{"formula": "TiCoAl2", "sg": "P4/mmm", "xc": "DFT (PBEsol)", "volume [Å^3/atom]": 13.5}
{"formula": "TiMgF6", "sg": "P-31c", "case": "+3% uniaxial deformation along [0001]", "xc": "r2SCAN meta-GGA", "volume [Å^3/atom]": 12.2}
{"formula": "CoNiRu", "sg": "P3m1", "xc": "SevenNet-0 (machine-learned potential)", "remark": "without LO-TO splitting", "highest Γ-point phonon frequency [1/cm]": 308}
{"formula": "Al2NiDy", "sg": "Cmcm", "xc": "MACE-MPA-0 (machine-learned potential)", "volume [Å^3/atom]": 17.8}
{"formula": "PbSbSe2I", "sg": "C2/m", "xc": "HSE06 hybrid DFT", "volume [Å^3/atom]": 33.3}
{"formula": "AgCN", "sg": "P6mm", "xc": "rev-vdW-DF2", "hole effective mass (harmonic mean over directions) [m0]": 1.339, "elastic modulus C11 [GPa]": 19.62, "elastic modulus C12 [GPa]": 5.77, "elastic modulus C13 [GPa]": 4.05, "elastic modulus C33 [GPa]": 490.5}
{"formula": "ordered CdSe0.8Te0.2", "sg": "R3m", "xc": "r2SCAN meta-GGA", "m_e* [m0]": 0.08}
{"formula": "CuCaSr4", "sg": "P4/mmm", "xc": "DFT (PBEsol)", "formation energy per atom [eV atom⁻¹]": 0.04}
{"formula": "Hf4NbS8Te2", "sg": "P3m1", "case": "+2% uniaxial strain along [11-20]", "xc": "DFT-LDA", "near-Fermi-level density of states (DOS, window half-width ≈ 0.4 eV) [states/eV per atom]": 0.304}
{"formula": "Mo2As2P", "sg": "Cm", "xc": "r2SCAN meta-GGA", "near-Fermi-level density of states (DOS, window half-width ≈ 0.2 eV) [states/eV per atom]": 0.262}
{"formula": "ordered Cd0.2Zn0.8O", "sg": "Immm", "case": "lattice fixed to that of MgZn4O5", "xc": "AM05", "computed E_gap [eV]": 0.70}
{"formula": "C18H10F2N2O4", "sg": "P-1", "case": "external pressure of 2 GPa", "xc": "HSE06+D3(BJ)", "near-Fermi-level density of states (DOS, window half-width ≈ 0.4 eV) [states/eV per atom]": 0.069}
{"formula": "Sr3WO6", "sg": "C2/m", "xc": "MS2", "hole effective mass (harmonic mean over directions) [m0]": 2.662}
{"formula": "ZrCdAl2", "sg": "P4/mmm", "xc": "MACE-MPA-0 (machine-learned potential)", "compression modulus [GPa]": 97}
{"formula": "Ti2WO6", "sg": "P-31m", "xc": "r2SCAN meta-GGA", "formation energy per atom [eV atom⁻¹]": -2.85}
{"formula": "SnHgAgLiS3Te", "sg": "Cm", "xc": "HSE06 hybrid DFT", "remark": "doubtful: it includes the strain energy of another functional's geometry", "energy relative to the ordered P1 structure [meV per atom]": 42.44}
{"formula": "SnCdSSe", "sg": "P6_3mc", "xc": "DD-RSH-CAM", "strong-absorption onset (α = 10 μm⁻¹) [eV]": 2.057, "reflectance at 589 nm [%]": 27.65, "589 nm refractive index": 3.127, "imaginary refractive index (589 nm)": 0.505, "193 nm refractive index": 1.868, "imaginary refractive index (193 nm)": 1.706}
{"formula": "Ta2Si", "sg": "I4/mcm", "case": "+1.6% strain along [100], no Poisson relaxation", "xc": "HSE06 hybrid DFT", "computed E_gap [eV]": 0.00, "lab value": "unstrained Ta2Si (I4/mcm): band gap = 0 eV (metallic, no gap)"}
{"formula": "GaAlIn8As10", "sg": "Cm", "case": "+2% uniaxial deformation along [010]", "xc": "r2SCAN meta-GGA", "computed E_gap [eV]": 0.22}
{"formula": "Pd3Cr", "sg": "I4/mmm", "case": "-0.8% (001) biaxial strain", "xc": "DFT (PBEsol)", "computed E_gap [eV]": 0.00}
{"formula": "Cd2Mg2TeSe3", "sg": "Pm", "xc": "DFT (PBEsol)", "m_e* [m0]": 0.12}
{"formula": "VPtGeSi", "sg": "P4mm", "xc": "TM", "formation energy per atom [eV atom⁻¹]": -0.39}
{"formula": "AgAu", "sg": "I4_1/amd", "case": "initial structure: I41/amd", "xc": "BEEF-vdW", "elastic modulus C13 [GPa]": 87.42, "elastic modulus C33 [GPa]": 112.5, "elastic modulus C44 [GPa]": 37.85, "Poisson's ratio (Voigt–Reuss–Hill average)": 0.381, "longitudinal acoustic velocity (polycrystalline average) [km/s]": 3.063, "polycrystalline transverse sound velocity [km/s]": 1.344}
{"formula": "Hg2Cd5Se7", "sg": "R3m", "xc": "r2SCAN meta-GGA", "hole effective mass (harmonic mean over directions) [m0]": 0.117}
{"formula": "Co4Fe2Si3Ge", "sg": "Pmm2", "case": "+2% uniaxial deformation along [001]", "xc": "TM", "magnetic moment [μB/atom]": 0.46}
{"formula": "CrMo6Nb", "sg": "Cmmm", "xc": "SevenNet-0 (machine-learned potential)", "formation energy per atom [eV atom⁻¹]": -0.03}
{"formula": "Ga3Al3Hg2Fe", "sg": "P-62m", "xc": "DFT-LDA", "near-Fermi-level density of states (DOS, window half-width ≈ 0.2 eV) [states/eV per atom]": 0.570, "near-E_F spin polarization [%]": -10.71, "maximum spin magnetic moment on a single atom [μB]": 0.318}
{"formula": "InN", "sg": "R3m", "xc": "r²SCAN50", "computed lowest direct band-gap energy E_dir [eV]": 2.933, "lab value": "InN (P63mc): band gap = 0.7 eV (approximate)"}
{"formula": "C8H6ClN", "sg": "P-1", "xc": "GLLB-SC", "m_e* [m0]": 4.65}
{"formula": "Cd6BeSe7", "sg": "R3", "xc": "DFT (PBEsol)", "m_e* [m0]": 0.08}
{"formula": "ordered In0.5Al0.5As", "sg": "P3m1", "case": "-2% (11-20) biaxial strain", "xc": "HSE06 hybrid DFT", "lowest zone-center optical phonon frequency (negative if imaginary) [1/cm]": 53.86}
{"formula": "WTl6O12", "sg": "R-3", "xc": "revPBE0", "computed E_gap [eV]": 2.08}